{"formula": "hexagonal 2H-MoS2 (P63/mmc) with S sites 1.56% occupied by Br (5.8×10²⁰ dopants/cm³)", "case": "bulk layered material, dopants in the neutral charge state, periodically repeated, pristine-host r2SCAN+rVV10 cell, Cs (m) point symmetry at the dopant site, without SOC", "xc": "TASK on r²SCAN+rVV10 geometries", "remark": "not checked against measurements; another form is close in energy, and other methods may prefer it", "energy of the conduction valley at K relative to the valley between Γ and K (undoped host) [eV]": -0.072, "change on doping in the energy of the conduction valley at K relative to the valley between Γ and K [eV]": 0.032}